AgAlTiTe4 [I-4] by PBEsol => hole effective mass (harmonic mean over directions) 0.490 mₑ
InLiO2 [P63/mmc, No. 194], at the lattice parameters of YLiO2 by AM05 (remark: doubtful) => hole effective mass (harmonic mean over directions) 2.173 mₑ
BeCd3S4 [I-42m, No. 121], +2% axial strain along [110] at fixed cross-section by TASK => hole effective mass (harmonic mean over directions) 0.528 mₑ
MgHg2Be2S5 [I-4m2] by PBEsol => hole effective mass (harmonic mean over directions) 0.418 mₑ, polycrystalline shear modulus in the Voigt-Reuss-Hill approximation 24.45 GPa, E_Hill 65.89 GPa, elastic stiffness constant C11 109.7 GPa, elastic stiffness constant C12 37.69 GPa
ordered CsMg0.5Cd0.5Sb0.75As0.25 [Fmm2, No. 42], pressure: 1 GPa by MS-B86bl => hole effective mass (harmonic mean over directions) 0.405 mₑ
ordered Cs2Cd0.5Zn0.5Ge [C2/m, No. 12], -1.5% biaxial strain parallel to (001) by PBEsol => hole effective mass (harmonic mean over directions) 0.389 mₑ, elastic strain energy 1.482 meV atom⁻¹, average in-plane normal stress (+ tensile, − compressive) -0.401 GPa
CH6BF4N3 [R3m] by HISS (remark: doubtful) => hole effective mass (harmonic mean over directions) 3.946 mₑ
BaSrNb4O12 [P2/m], -1.2% biaxial strain in the (100) plane by BEEF-vdW (remark: doubtful) => hole effective mass (harmonic mean over directions) 1.885 mₑ
Sn4TeS7 [P3m1], -1.5% biaxial strain in the (0001) plane by rVV10 => hole effective mass (harmonic mean over directions) 0.468 mₑ, elastic strain energy 4.242 meV atom⁻¹, average in-plane normal stress (+ tensile, − compressive) -1.855 GPa
SrCaSn2O6 [P4/mmm] by PBEsol+D3 (remark: doubtful) => hole effective mass (harmonic mean over directions) 0.991 mₑ
3C-SiC [F-43m, No. 216], -1% biaxial strain parallel to (111) by GLLB-SC => hole effective mass (harmonic mean over directions) 0.526 mₑ; vs experiment: unstrained SiC (3C, F-43m): hole mass = 0.45 m_e
ordered W0.5Mo0.5Se0.5Te1.5 [P-6m2, No. 187] by rev-vdW-DF2 => hole effective mass (harmonic mean over directions) 0.731 mₑ